First-principles data

Q: What does DFT (r2SCAN) give for YHfTiRh3 [I4/mmm]?
A: The E_form is -0.88 eV atom⁻¹.

Q: What does DFT (r2SCAN) give for nickel-site gold (site 4 of 4) in orthorhombic RhCoNi4Al6 [Pmm2, No. 25] (site fraction 1/8)?
A: The density of electronic states g(E) within roughly 0.4 eV on either side of the Fermi level is 0.400 states/eV per atom, the spin polarization near EF is -10.84 %, the total spin moment per cell is 3.009 μ_B and the largest local magnetic moment (spin contribution) is 1.176 μ_B.

Task: estimate the DFT (r2SCAN) result for monoclinic AgH3NBr [P21/m, No. 11].
Answer: computed maximum bandgap in the neighbourhood of the Fermi energy 2.750 eV and computed energy separation between the highest filled and lowest empty states 2.750 eV

Task: estimate the optB88-vdW result for tetragonal CsLiCdTe2 [I-4m2, No. 119].
Answer: computed lowest direct bandgap 1.560 eV

Task: estimate the r2SCAN+SOC result for the (100) surface plane of tetragonal Au4Cu3 [I4/mmm, No. 139] (4.4 Å thin film).
Answer: vacuum work function 4.72 eV

Q: What does DFT (r2SCAN) give for orthorhombic Cs2Ag4BrCl5 [Amm2, No. 38]?
A: The E_form is -1.14 eV atom⁻¹.

Task: estimate the DFT (r2SCAN) result for RbTl4AgO2S [P4/mmm].
Answer: calculated density 6.899 g/cm^3, nearest-neighbor distance averaged over all atoms 2.546 Å, unit-cell parameter a 5.138 Å, c-axis length 9.799 Å, mean Rb–neighbor distance (2 nearest neighbors) 2.881 Å and mean Tl–neighbor distance (2 nearest neighbors) 2.624 Å

Q: What does DFT (PBEsol) give for neutral interstitial hydrogen in cubic MgHfNi4 [F-43m, No. 216] (24-atom cell, chemical potentials of the pure elements)?
A: The formation enthalpy is 0.23 eV.

Q: What does DFT (r2SCAN) give for Hf substituting for Ga (2-fold site) in FeGa3 [P42/mnm] (1 in 24) (remark: doubtful)?
A: The energy of substitution is 0.53 eV.

Q: What does rMS-RPBEl give for Rb2Hg2SnI4 [I4/mmm] (remark: doubtful: the gap is so narrow that the bands may be crossed or inverted)?
A: The computed lowest direct bandgap is 0.919 eV.

Q: What does HLE17 give for vanadium-site gallium in monoclinic lutetium vanadate [C2/c, No. 15] (site fraction 1/4)?
A: The total spin moment per cell is 2 μ_B and the largest local magnetic moment (spin contribution) is 0.693 μ_B.

Task: estimate the DFT (r2SCAN) result for a neutral Sc vacancy in ScTi3As2 [I4mm] (30-atom cell).
Answer: density of electronic states g(E) within roughly 0.4 eV on either side of the Fermi level 0.903 states/eV per atom

Q: What does DFT (r2SCAN) give for trigonal ULa2O6 [P-3m1, No. 164]?
A: The E_form is -3.60 eV atom⁻¹.

Q: What does HSE06+D3 give for monoclinic BaPb3O4 [Pm, No. 6]?
A: The electron band mass is 0.44 m0.

Q: What does DFT (r2SCAN) give for CsZnI3 [C2/m]?
A: The computed lowest direct bandgap is 3.695 eV.

Task: estimate the PBEsol+DMFT result for monoclinic TiCo5 [Cm, No. 8].
Answer: computed band gap Eg 0.00 eV

Task: estimate the DFT (r2SCAN) result for tetragonal TiNb2Pt [P42/mmc, No. 131].
Answer: density of electronic states g(E) within roughly 0.4 eV on either side of the Fermi level 0.807 states/eV per atom

Task: estimate the hybrid DFT (HSE06) result for I substituting for Se (site 1 of 2) in Sc2Se3 [C2/m] (1 in 18) (remark: doubtful: it includes the strain energy of another functional's geometry).
Answer: energy of substitution 1.24 eV

Q: What does hybrid DFT (HSE06) give for a neutral gold-on-antimony antisite (site 3 of 3) in tetragonal La2Rh3AuSb4 [P-4m2, No. 115] (30-atom cell, chemical potentials of the pure elements) (remark: doubtful: it includes the strain energy of another functional's geometry)?
A: The formation enthalpy is 1.88 eV.

Task: estimate the hybrid DFT (HSE06) result for magnesium-site cadmium (next to 12 Mg) in tetragonal Mg3Sc2Ru [P4/mmm, No. 123] (site fraction 1/27).
Answer: energy of substitution -0.26 eV

Task: estimate the r2SCAN+SOC result for Ag substituting for Cu (next to 2 Co, 6 Cu and 6 Ti) in Ti4CoCu3 [P4mm] (1 in 12).
Answer: density of electronic states g(E) within roughly 0.4 eV on either side of the Fermi level 0.848 states/eV per atom

Q: What does DFT (r2SCAN) give for the (110) surface of ZrPdIn2 [P4/mmm] (4.5 Å film)?
A: The vacuum work function is 4.21 eV.

Q: What does optPBE-vdW give for the (010) surface of Ba2GeNAs [P21/m] (4.2 Å film)?
A: The VBM depth below vacuum is 3.19 eV.

Task: estimate the DFT-LDA result for boron-site chlorine (site 2 of 2) in rhombohedral molybdenum diboride (site fraction 1/16) (remark: doubtful: it includes the strain energy of another functional's geometry).
Answer: energy of substitution 8.96 eV